First-principles data

DFT (PBE) predicts that Tl2InSbS4 (#121) (remark: doubtful: the cell and its end members may not have kept one structure) has an E_mix (ref. Tl3SbS4 and In3SbS4, both I-43m) of 0.696 meV atom⁻¹.